Calculated properties

| compound | space group | case | method | remark | result | measured |
|---|---|---|---|---|---|---|
| Mg3Zn2O5 | No. 139 | at p = 10 GPa | GGA-PBE | - | mean atomic volume 9.3 Å3/atom | - |
| Ni4Pt2Si3 | Amm2 | +0.5% uniaxial strain along [010] | GGA-PBE | - | longest Pt bond length in the first coordination shell 2.435 Å; mean lateral strain ε_lat -0.228 % | - |
| InGaBiI | No. 186 | - | rSCAN | doubtful: it includes the strain energy of another functional's geometry | E_form -0.13 eV atom⁻¹ | - |
| KLaGeO4 | No. 129 | - | r²SCAN | - | E_form -2.57 eV atom⁻¹ | - |
| Sr4Hf3O10 | No. 139 | - | GGA-PBE | - | arithmetic mean of the Voigt and Reuss shear moduli 82.56 GPa; modulus of elasticity (Hill average) 206.9 GPa; c11 293.8 GPa; c12 59.67 GPa; c13 71.04 GPa | - |
| MgPbO2 | No. 129 | - | SevenNet-l3i5 (machine-learned potential) | doubtful: it includes the strain energy of another functional's geometry | E_form -1.69 eV atom⁻¹ | - |
| Fe2PtPd | No. 123 | - | EAM (force field) | - | mean atomic volume 13.0 Å3/atom | - |
| TaSbO5 | No. 10 | - | GGA-PBE | - | hole effective mass (harmonic mean over directions) 1.668 m_e | - |
| SnSiO4 | No. 150 | - | MACE-MPA-0 (machine-learned potential) | without LO-TO splitting | highest-frequency Γ mode without LO–TO splitting 1126 cm⁻¹ | - |
| Hf3ZrO8 | No. 38 | - | GGA-PBEsol | - | mean atomic volume 10.9 Å3/atom | - |
| PbSnTe2 | No. 123 | +0.8% [001] uniaxial strain | r²SCAN | - | mean lateral strain ε_lat -0.037 % | - |
| Sr2ZrNbO6 | No. 123 | - | SevenNet-0 (machine-learned potential) | - | bulk modulus K 157 GPa | - |
| SrBaTi2O6 | P4/mmm | -2% biaxial strain in the (001) plane | GGA-PBEsol | - | mean atomic volume 11.8 Å3/atom | - |
| WC-type MoP | - | (10-10) biaxial strain, ε_∥ = -3%, ε_⊥ = 0 | vdW-DF-cx | - | D(E) averaged from about 0.2 eV below to about 0.2 eV above E_F 0.366 states/eV per atom; average v_F 6.543 10⁵ m/s; strain-induced change in total energy 49.97 meV/atom; average in-plane normal stress (+ tensile, − compressive) -19.96 GPa | - |
| GaB3N2As2 | No. 25 | at p = 6 GPa | rVV10 | - | longest As bond length in the first coordination shell 2.149 Å; relative change in volume ΔV/V_0 -11.44 % | - |
| KO3Br | No. 160 | +2.4% axial strain along [1-100] at fixed cross-section | GGA-PBE | - | static relative permittivity 7.2 | unstrained KO3Br (R3m): static permittivity = 7.3 (298 K, at 2 MHz) |
| Sc2O2Te | I4/mmm | - | MACE-MPA-0 (machine-learned potential) | - | lowest zone-center optical phonon frequency (negative if imaginary) 47.58 cm⁻¹ | - |
| Sn3Si5 | P3m1 | on the lattice of Ge3Si5 | GGA-PBE | - | nearest-neighbor distance averaged over all atoms 2.357 Å; average nearest-neighbor distance at the 4-coordinate Sn site 2.554 Å | - |
| CsSnI3 | No. 127 | - | GGA-PBEsol | doubtful: the gap is so narrow that the bands may be inverted | electron band mass 0.07 m_e | - |
| Ge2Si5C5 | No. 8 | at p = 4 GPa | r²SCAN | doubtful: the cells may differ in a second way, such as a distortion that only some of them made, so their differences needn't come from the stated change | D(E) averaged from about 0.4 eV below to about 0.4 eV above E_F 0.237 states/eV per atom | - |
| BaHfAg2Sb4 | P4mm | - | DFT-LDA | - | mean atomic volume 24.6 Å3/atom | - |
| Ni3Sn2Sb2 | No. 8 | (001) in-plane biaxial strain of -1.6% | PET-OMat-S (machine-learned potential) | - | strain-induced change in total energy 4.425 meV/atom; average in-plane normal stress (+ tensile, − compressive) -2.456 GPa | - |
| K2MnF4 | I4/mmm | - | GGA-PBEsol | - | mean atomic volume 16.2 Å3/atom | - |
| BaMoSb2 | No. 139 | - | GGA-PBEsol | - | mass density 7.098 g/cm^3; nearest-neighbor distance averaged over all atoms 2.978 Å; lattice parameter along the a axis 4.193 Å; c 25.38 Å; average nearest-neighbor distance at the 8-coordinate Mo site 2.858 Å | - |
| AgBr | F-43m | +0.5% biaxial strain in the (001) plane | GGA-PBE | - | lowest zone-center optical phonon frequency (negative if imaginary) 95.08 cm⁻¹ | - |
| ZnSiN2 | No. 14 | (001) in-plane biaxial strain of -0.5% | DFT-LDA | - | strain-induced change in total energy 0.588 meV/atom; average in-plane normal stress (+ tensile, − compressive) -1.787 GPa | - |
| PbSnGe2 | No. 156 | - | GGA-PBE | - | E_form 0.14 eV atom⁻¹ | - |
| RuVO4 | Cmmm | on the lattice of RuNbO4 | DFT-LDA | - | nearest-neighbor distance averaged over all atoms 1.967 Å; average nearest-neighbor distance at the 6-coordinate V site 1.970 Å | - |
| GeSiO4 | No. 14 | +1% [010] uniaxial strain | GGA-PBEsol | - | electron band mass 0.36 m_e | - |
| Nb2CN | C2/m | - | GGA-PBE | - | min. N–1NN distance 2.217 Å; longest N bond length in the first coordination shell 2.291 Å | - |
| InAlPAs | No. 25 | - | GGA-PBEsol | - | E_form -0.34 eV atom⁻¹ | - |
| Li2TaNbO6 | No. 83 | - | GGA-PBEsol | - | theoretical VBM–CBM gap 1.95 eV | - |